Calculated properties

At the r²SCAN+rVV10 level, Y3AlC3 in #51 (face: (2 1 0)) shows a surface energy γ of the (210) face with its energetically favored termination of 1.24 J/m^2 and a Φ_(210) (most stable termination) of 2.91 eV.